Computed values

Fe4Ni2GaPb (space group #115) | DFT (PBEsol) | density: 10.24 g/cm³ | mean distance to the nearest neighbour: 2.495 Å | lattice constant a: 3.949 Å | lattice constant c: 6.421 Å | mean distance from the Pb site to its 14 nearest neighbours: 2.766 Å
Li5RhO4 (space group C2/m) | r2SCAN meta-GGA | density: 3.390 g/cm³ | mean distance to the nearest neighbour: 1.945 Å | lattice constant a: 4.691 Å | lattice constant b: 9.264 Å | lattice constant c: 4.680 Å | β of the conventional cell: 103.7 °
Zn3Hg2SeTe4 (space group R3m) | HSE06 hybrid DFT | density: 6.505 g/cm³ | mean distance to the nearest neighbour: 2.665 Å | lattice constant a: 4.402 Å | lattice constant c: 54.14 Å | mean distance from the Zn site to its 4 nearest neighbours: 2.660 Å
MoWRh2Co4 (space group #38) | DFT (PBEsol) | density: 12.34 g/cm³ | mean distance to the nearest neighbour: 2.526 Å | lattice constant a: 4.126 Å | lattice constant b: 5.209 Å | lattice constant c: 9.032 Å | mean distance from the Rh site to its 12 nearest neighbours: 2.587 Å
Na2La2NCl5 (space group #139) | r2SCAN+D3(BJ) | density: 3.151 g/cm³ | mean distance to the nearest neighbour: 2.741 Å | lattice constant a: 5.503 Å | lattice constant c: 17.93 Å | mean distance from the N site to its 6 nearest neighbours: 2.789 Å
Ca2SeF2 (space group #164) | HSE06 hybrid DFT | density: 3.514 g/cm³ | mean distance to the nearest neighbour: 2.441 Å | lattice constant a: 4.016 Å | lattice constant c: 6.669 Å | mean distance from the Se site to its 6 nearest neighbours: 2.922 Å
Ca2GeSb2 (space group #36) | HSE06 hybrid DFT | density: 4.508 g/cm³ | mean distance to the nearest neighbour: 2.896 Å | lattice constant a: 4.258 Å | lattice constant b: 20.65 Å | lattice constant c: 6.640 Å | mean distance from the Sb site to its first shell of neighbours: 2.739 Å
NbNi2 (space group #227), -0.8% biaxial strain in the (001) plane | r2SCAN meta-GGA | density: 9.229 g/cm³ | mean distance to the nearest neighbour: 2.498 Å | shortest distance from Ni to its first shell of neighbours: 2.361 Å | longest distance from Ni to its first shell of neighbours: 2.381 Å | strain normal to the (001) plane: 0.892 %